According to optB88-vdW//r²SCAN+rVV10, tetrakis(dimethylamido)hafnium adsorbed on a full inhibitor layer of 1-octanethiol (bound by OctSH → C8H17S* + ½ H2; 6.1 per nm²), less one molecule per cell, on bare W(110) (1.48 nm² cell) (remark: not checked against measurements) has a molecular ΔE_ads (negative for binding) of -0.80 eV.
At the optB88-vdW//r²SCAN+rVV10 level, H2 adsorbed on a full inhibitor layer of N,N-dimethylaniline (bound by PhNMe2 → C8H10N* + ½ H2; 2.2 per nm²) on clean TiN(100) surface (1.78 nm² supercell) (remark: r2SCAN+rVV10 missed its lab check on layers' densities and losses) shows a molecular ΔE_ads (negative for binding) of -0.10 eV.
At the r²SCAN+rVV10 level, tris(cyclopentadienyl)lanthanum adsorbed on a full inhibitor layer of aniline (bound by aniline + OH* → C6H6N* + H2O; 4.2 per nm²) on a-HfO2 with a surface OH coverage of 6.7 per nm² (1.19 nm² supercell) (remark: not checked against measurements; one patch of a glass that a learned potential made) shows a molecular ΔE_ads (negative for binding) of -0.95 eV.
At the r²SCAN+rVV10 level, Si(NCO)4 adsorbed on a full inhibitor layer of (dimethylamino)trimethylsilane (bound by SiMe3(NMe2) + H* → SiC3H9* + C2H7N; 0.7 per nm²) on amorphous SiO2 with a methylated surface, used as a model of SiOCH, having 2.8 Si-CH3 and 1.4 OH per square nanometer (1.45 nm² supercell) (remark: not checked against measurements; one patch of a glass that a learned potential made; the slab may have a lower form) shows a molecular ΔE_ads (negative for binding) of -0.77 eV.
At the rev-vdW-DF2//r²SCAN+rVV10 level, triethylaluminium adsorbed on a full inhibitor layer of butanethiol (bound by BuSH → C4H9S* + ½ H2; 5.7 per nm²), less one molecule per cell, on Ru (0001), bare (1.57 nm² supercell) (remark: not checked against measurements) shows a molecular ΔE_ads (negative for binding) of -0.45 eV.